Calculated properties

With GGA-PBE, we obtain for the (100) surface of Hf4AgIn (space group C2/m) (5.8 Å film) an E_surf of 2.72 J/m^2.
Calculations on the (1 0 0) facet of WTiO4 (tungsten titanium oxide) (space group No. 44) (slab thickness = 6.0 Å) with r²SCAN (remark: doubtful: it includes the strain energy of another functional's geometry) yield an E_surf of 0.61 J/m^2.
With PET-OMat-S (machine-learned potential), we obtain for the (1 0 0) facet of PtNiAl2 intermetallic (space group No. 31) (slab thickness = 6.2 Å) an E_surf of 1.56 J/m^2.
With DFT-LDA, we obtain for the (110) surface of Zr2CN (space group P4/mmm) (9.2 Å film) (remark: doubtful: it includes the strain energy of another functional's geometry) an E_surf of 1.81 J/m^2.
Calculations on the (0 0 1) fcc platinum surface (slab thickness = 11.7 Å) with GGA-PBEsol (remark: doubtful: it includes the strain energy of another functional's geometry) yield an E_surf of 2.27 J/m^2. In experiments on Pt (Fm-3m), the mean surface energy is 2.28 J/m² (at the melting point).
With r²SCAN, we obtain for the (1 1 0) ordered Ta0.5Nb0.5Ru surface (space group No. 123) (slab thickness = 8.6 Å) an E_surf of 2.55 J/m^2.
Calculations on the (11-20) surface of CuPt-ordered In2AsSb (space group R3m) (8.8 Å film) with PBE+D3(BJ) (remark: doubtful: it includes the strain energy of another functional's geometry) yield an E_surf of 0.54 J/m^2.
Calculations on the (0 0 1) face-centered cubic zirconium surface (slab thickness = 8.9 Å) with MS2 (remark: doubtful: it includes the strain energy of another functional's geometry) yield an E_surf of 1.62 J/m^2. Experiment gives Zr (α (hcp), P63/mmc) a mean surface energy of 1.9 J/m².